First-principles data

Compound & Symmetry & System & Method & Remark & ¹¹⁵In HFC tensor principal value closest to zero [MHz] & ¹¹⁵In A-tensor principal component (middle in magnitude) [MHz] & Largest-magnitude principal component of the indium-115 hyperfine interaction [MHz] \\
\hline
c-diindium trioxide & - & Mn$_{In}$, charge +1, spin 3/2, on the In site with 6 O at a mean 2.18 Å, about S6 symmetry, nucleus: In with 6 O at 2.12 to 2.28 Å, 3.31 Å from the atom with the most spin, mean of 6 alike & HSE06 hybrid DFT & the isotropic part lacks core polarization & 30.3 & 30.4 & 34.9 \\
InGaZnO4 & P2/m & interstitial H next to interstitial O, Ga and Zn ordered in rows, charge 0, spin 1/2, about C1 symmetry, nucleus: In with 6 O at 2.16 to 2.24 Å, 5.07 Å from the atom with the most spin & HSE06 hybrid DFT & this charge is never the stable one; the isotropic part lacks core polarization & -5.36 & -5.44 & -5.70 \\